crystal & symmetry & case & method & remark & result \\
\hline
cubic scandium sesquioxide & Ia-3, No. 206 & Al dopant on a Sc site complexed with a Mg dopant on a Sc site & HSE06 & the host may rearrange around Al_Sc–Mg_Sc(+1) & (0/1+) donor level above the valence band 0.61 eV; donor ionization energy (0/1+) 5.08 eV \\
wurtzite GaN & P63mc & C on Ga's site next to Si on Ga's site & r2SCAN & - & (1+/2+) double donor level above the valence band 1.93 eV \\
CdSiP2 & I-42d & Si on P's site & r2SCAN with HSE06 band edges & - & (0/1+) donor level above the valence band 0.20 eV; donor ionization energy (0/1+) 1.81 eV; acceptor ionization energy (1−/0) 0.82 eV; (1−/0) acceptor level below the conduction band 1.19 eV \\
Te$_{3}$SeO$_{8}$ & P-1, No. 2 & Se vacancy & HSE06 & From another starting structure this defect rearranged the whole cell, so a lower form exists, its energies are upper limits, and its levels may be wrong & (1+/2+) double donor level above the valence band 0.21 eV; (1+/2+) double donor level below the conduction band 3.75 eV; (0/1+) donor level above the valence band 0.69 eV; donor ionization energy (0/1+) 3.28 eV; (2−/0) transition level above the valence band 1.66 eV; (2−/0) transition level below the conduction band 2.30 eV \\